First-principles data

[r2SCAN] orthorhombic YGa (Cmcm): ρ = 5.51 g/cm^3, energy above the lowest-energy combination of other phases = -35 meV atom⁻¹, cohesive energy per atom = 4.25 eV/atom, density of states at the Fermi level = 0.53 per eV per atom
[r2SCAN+rVV10] monoclinic SrPd2Bi2 (P21/m), (010) surface plane: surface formation energy = 0.80 J/m^2
[r2SCAN] ZrZn (Pm-3m), (110) surface (remark: on (110), with the saddle 0.38 eV below the gas): ΔE‡_diss from NH3(g) (r²SCAN) = 0.00 eV
[vdW-DF-cx] rhombohedral HgTl2O (R3m): atomic volume = 23.7 Å³/atom